formula & symmetry & case & theory & remark & (4+/3+) charge transition level above the VBM [eV] & (4+/3+) charge transition level below the CBM [eV] & (3+/2+) charge transition level above the VBM [eV] & (3+/2+) charge transition level below the CBM [eV] & (2+/+) charge transition level above the VBM [eV] & (2+/+) charge transition level below the CBM [eV] \\
\hline
ordered Hf0.5Zr0.5O2 & #4 & Au interstitial (Au(i)), ordered alloy & DD-RSH-CAM & a lower state may be missing; spin-orbit coupling matters here, and is left out; the carriers may be the host's own; less sure for a partly filled d or f shell; a charge may not be stable; this method missed its lab check & 1.00 & 5.72 & 2.33 & 4.39 & 2.42 & 4.30 \\